Crystal  Space group  Case  Method  Remark  Result  measured
BaMgZn  P4/nmm  -  DFT (LDA)  -  calculated energy band gap 0.00 eV  -
Cr3WSb8  P422  -1.2% biaxial strain in the (110) plane  r2SCAN+rVV10  -  magnetization M 0.78 μB per atom  -
Sn4S7Se  Cm  -  rev-vdW-DF2  -  calculated energy band gap 0.94 eV  -
barium calcium tantalate  P-3m1  -  DFT-PBEsol  -  εs 73.0  static permittivity 30 (ceramic, at microwave frequency)
BaCa₂Bi₂  P-3m1  -  GLLB-SC  doubtful  CBM effective mass 0.52 m_e  -
Sr₂AuP  R3m  -  WC  -  calculated energy band gap 0.31 eV  -
Ni₂CuZn₅  I4/mmm  -  MACE-MPA-0 (machine-learned potential)  -  enthalpy of formation -0.16 eV atom⁻¹  -
TiAs  P4/nmm  -  DFT-PBEsol  without LO-TO splitting  top zone-centre optical mode 282 cm^-1  -
Mg₂Pd₃Sb  P-3m1  (0001) in-plane biaxial strain of +2.4%  PET-MAD-S 1.6 (machine-learned potential)  -  volume per atom 17.2 Å³/atom  -
ordered Sr₀.₇₅Ca₀.₂₅O  Pm-3m  +1% strain along the [001] axis, no transverse cell relaxation  WC  -  calculated Eg^dir 3.222 eV  -
Ga₂B₂N₃As  Cm  -  DFT-PBEsol  without LO-TO splitting  top zone-centre optical mode 921 cm^-1  -
Zn₄OTe₂S  P-42m  -  DFT (LDA)  doubtful: it includes the strain energy of another functional's geometry  enthalpy of formation -0.63 eV atom⁻¹  -
CuPS₄  P-1  -  DFT (LDA)  -  directionally averaged hole effective mass (harmonic mean) 1.282 m_e  -
TiSnPtSe6  P3m1  +3.6% biaxial strain in the (0001) plane, other dimensions held  r2SCAN+D3(BJ)  -  mean nearest-neighbour distance 2.627 Å; shortest bond length from Sn to its first coordination sphere 2.718 Å; distance from tin to the furthest atom in its first coordination sphere 2.721 Å  -
BaScSn  P4/nmm  -  WC  -  calculated energy band gap 0.00 eV  -
LiIrSe2  P-3m1  -  DFT-PBEsol  -  second-order elastic constant C33 67.83 GPa; second-order elastic constant C44 33.46 GPa; ν_VRH 0.248; polycrystalline P-wave velocity 3.816 km s⁻¹; transverse sound velocity vt of the polycrystalline aggregate 2.209 km s⁻¹; Debye temperature ΘD from the average sound velocity 280.0 K  -
phosphorus  R-3m  at p = 4 GPa  HSE06+D3  -  lowest Γ-point phonon frequency excluding acoustic modes (imaginary reported as negative) 53.41 cm^-1  -
lithium aluminum disulfide  P-3m1  -  LDA (VWN)  -  calculated energy band gap 2.57 eV  -
RbBeP  P-6m2  -  hybrid DFT (HSE06)  -  calculated Eg^dir 1.745 eV; directionally averaged hole effective mass (harmonic mean) 0.438 m_e; isotropic shear modulus μ (Hill approximation) 34.51 GPa; Young's modulus E in the Hill approximation 82.95 GPa; second-order elastic constant C11 128.4 GPa; second-order elastic constant C12 29.38 GPa  -
PbPtWO₆  P312  -  DFT (LDA)  without LO-TO splitting  top zone-centre optical mode 749 cm^-1  -
V₂Ru₃Zn  P4/mmm  uniaxially strained by -1.6% along [001]  hybrid DFT (HSE06)  doubtful: the k-mesh, or the interpolation on it, may be too coarse  electronic density of states near the Fermi level (within about 0.2 eV) 0.347 states/eV per atom  -
ordered In₀.₂₅Ga₀.₇₅Sb₀.₅As₀.₅  P3m1  -  DFT-PBEsol  -  incompressibility 56 GPa  -
rock salt zinc oxide  Fm-3m  strained +5.4% in shear between [110] and [001]  DFT (r2SCAN)  -  mean nearest-neighbour distance 2.140 Å; shortest bond length from Zn to its first coordination sphere 2.140 Å; distance from zinc to the furthest atom in its first coordination sphere 2.140 Å  -
Ba₂TiSnS₆  R-3  -  PBE0  -  calculated energy band gap 1.67 eV  -
Ca₂In₃Sn  Cm  -  AM05  -  electronic density of states near the Fermi level (within about 0.2 eV) 0.400 states/eV per atom  -
RhGe₂  I4/mcm  -  optB88-vdW  -  incompressibility 119 GPa  -
SnHf₃CGe₃  P3m1  -  DFT-PBEsol  doubtful: it relaxed to a cell whose proportions differ from the given one's by over 8%  calculated energy band gap 0.00 eV  -
FrRbAg₂Te₂  P-3m1  strained +3.38% in shear between [11-20] and [1-100]  PET-MAD-S 1.6 (machine-learned potential)  without LO-TO splitting  top zone-centre optical mode 127 cm^-1  -
Sr₂ZnO₃  Pnma  -  r2SCAN+D3(BJ)  -  calculated Eg^dir 3.290 eV  -
Pt₇Ni  Fm-3m  -  hybrid DFT (HSE06)  -  lowest Γ-point phonon frequency excluding acoustic modes (imaginary reported as negative) 77.21 cm^-1  -
ordered Al₀.₅Ga₀.₅Sb₀.₂₅As₀.₇₅  Pmm2  -  DFT (r2SCAN)  -  volume per atom 24.3 Å³/atom  -
Mg₃Y₂Zr  P4/mmm  -  DFT-PBEsol  without LO-TO splitting  top zone-centre optical mode 246 cm^-1  -